First-principles data

Formula & Symmetry & Case & Method & Remark & Result \\
\hline
beta-Si3N4 & P63/m & As on Si's site, charge +1, atom: N with 2 Si at 1.76 Å and 1 As at 1.78 Å, 1.8 Å from the defect & r2SCAN & - & ground-state Bader charge of N -1.95 e; change in N Bader charge relative to the perfect crystal 0.36 e \\
bare α-Al2O3(0001) & - & N atom (bonded to N and C) of intact adsorbed benzotriazole, coverage 0.73 per nm² & r2SCAN on r2SCAN+rVV10 geometries & less sure, as electrons probably drifted into a level that the hole pulls down & Bader charge on N in the core-hole state, including the charge of the hole -0.70 e; screening electrons gained by the adsorbate with the core hole (Bader count, which overstates charge transfer) 0.14 \\